DFT results

Calculations on MgIn$_2$Ga [I$\bar{4}$m2] with GGA-PBEsol (remark: without LO-TO splitting) yield a highest optical phonon frequency at Γ of 181 1/cm.

With rVV10, we obtain for a neutral Zr-on-Pd antisite in Zr2PdS4 [I41/amd] (28-atom cell) (remark: doubtful) a net magnetic moment of the simulation cell (spin only) of 0.346 μB and a maximum local spin moment of 0.029 μB.

Calculations on a neutral Ti vacancy defect (next to 1 Ir, 4 Rh and 9 Ti) in Ti$_4$IrRh [P4/mmm] (24-atom cell, from the pure elements) with GGA-PBEsol yield an E$_{form}$ of 3.39 eV.

Calculations on MnFe$_2$Ga(110) [Fm$\bar{3}$m] (4.0 Å film) with r²SCAN (remark: not the ground state) yield a density of electronic states g(E) within roughly 0.2 eV on either side of the Fermi level of 0.740 states/eV per atom, a spin polarization P close to the Fermi level of 4.42 % and a maximum local spin moment of 2.899 μB.